At the r2SCAN-D4//ωB97X-D3(BJ) level, the gas-phase dissociative electron attachment e⁻ + HtBu-amd → CH3C(NH)NC(CH3)3 + tBu⁻ (parent molecule: N,N'-di-tert-butylacetamidine) (remark: not checked against measurements) shows an E_th (thermochemical, 0 K) of 3.10 eV. At the r2SCAN+rVV10 level, Mo_3 cluster on the clean W-terminated WC(0001) surface (energetically best arrangement flat on the substrate) shows a smallest Mo-Mo separation within the cluster of 2.40 Å, a nearest-neighbor distance to a surface W atom of 2.51 Å, a Σq_Bader over the cluster atoms of -0.23 e, a net spin magnetisation of the cluster by Hirshfeld partitioning of 0.6 μB and an adhesion energy relative to the free cluster frozen in its supported geometry (positive = bound) of 10.77 eV. According to scalar-relativistic CCSD(T), an isolated pair of neutral Si and As atoms (lowest electronic state found, relative to the separate atoms) (remark: not checked against measurements) has an interaction energy at a separation of 0.5 Å of 929.6 eV, an interaction energy at a separation of 0.6 Å of 531.5 eV, an interaction energy at a separation of 0.7 Å of 303.4 eV, an interaction energy at a separation of 0.8 Å of 181.5 eV, an interaction energy at a separation of 0.9 Å of 114.4 eV and an interaction energy at a separation of 1 Å of 74.72 eV. At the HSE06 level, the complex formed by a N substitutional and a Ge substitutional (N_Si–Ge_Si) in elemental silicon (most favourable atomic arrangement for each defect charge) shows a lowest eigenvalue of the elastic dipole tensor in charge state -1, with the Fermi level at the VBM (positive for lattice expansion) of -19.3 eV, an intermediate principal value of the elastic dipole tensor (positive = expansive) for charge state -1, Fermi level at the VBM of -19.3 eV and a P_max(q = -1, E_F = E_VBM), largest eigenvalue of the elastic dipole tensor (positive = expansion) of 1.7 eV. At the r2SCAN+rVV10 level, antipolar orthorhombic (Pbca) Hf0.5Zr0.5O2 with Ga on 12.5% of the cation sites and Nb on 12.5% of the cation sites (stress-free, one quasi-random Hf12Zr12Ga4Nb4O64 cell) (remark: not checked against measurements) shows an energy referenced to the polar Pca21 structure of 14.6 meV per formula unit. At the HSE06 on r2SCAN geometries level, the extrinsic stacking fault (ESF) on (111) in beryllium selenide (#216) (remark: not checked against measurements) shows a fault energy per unit area of 33.6 mJ/m². According to rev-vdW-DF2, an adlayer of CHC on Mo(321) (1.11 nm² cell) has a mean formation energy per adsorbate at 9.0 per nm², against CH4(g) and H2(g) of 1.89 eV and a mean formation energy per adsorbate at 10.8 per nm², against CH4(g) and H2(g) of 2.29 eV. At the r2SCAN molecular dynamics level, the recoil ejection of WCl from the surface of pristine W(110) after an uptake of 4.7 Cl atoms nm⁻² (kick along the outward normal to the group WCl as a whole with ligands that it shared with its neighbours, which has 10 W-W, 1 W-Cl and 2 Cl-W bonds to the surface and whose W lies 1.83 Å below the highest atom, 0.85 nm² cell at 0 K, one trajectory after a recoil of 13.84 eV) shows a F_restoring on WCl at t = 15.72 fs of 5.12 eV/Å, a F_restoring on WCl at t = 32.84 fs of 5.00 eV/Å, a F_restoring on WCl at t = 52 fs of 3.36 eV/Å, a F_restoring on WCl at t = 69.56 fs of 3.28 eV/Å, a F_restoring on WCl at t = 95.32 fs of 2.93 eV/Å and a F_restoring on WCl at t = 124.28 fs of 2.39 eV/Å.